formula, space group, theory, lowest ω_opt(Γ) (< 0 if imaginary) [cm⁻¹]
hexagonal CrN (chromium mononitride), P-62m, DFT-PBEsol, 152.4
Sc4La3GaO12, P-1, MACE-MPA-0 (machine-learned potential), -95.78
trigonal ordered Hg0.25Zn0.75S0.75Te0.25, P3m1, PET-MAD-S 1.6 (machine-learned potential), 30.58
cubic SnCoLa3, Pm-3m, DFT-r2SCAN, 60.22